Calculated properties

Task: estimate the r²SCAN result for tetragonal Ga2SrZn6 [P4/mmm].
Answer: average volume per atom 17 Å^3/atom

Task: estimate the r²SCAN result for rhombohedral F12K6Pt [R-3].
Answer: average volume per atom 19 Å^3/atom